{"formula": "Ta3Mo2Pd", "sg": "No. 123", "xc": "r2SCAN", "DOS at the Fermi level (SOC included) [per eV per atom]": 0.68}
{"formula": "Pb5Cu2Cl12", "sg": "No. 12", "xc": "r²SCAN+rVV10", "electron occupation of the 6s subshell per lead atom": 2.0, "occupied Pb 6s band center relative to the valence band maximum [eV]": -7.99, "electron occupation of the 6p subshell per lead atom": 1.2, "electron occupation of the 3d subshell per copper atom": 9.8, "occupied Cu 3d band center relative to the valence band maximum [eV]": -0.77, "electron occupation of the 3p subshell per chlorine atom": 5.5}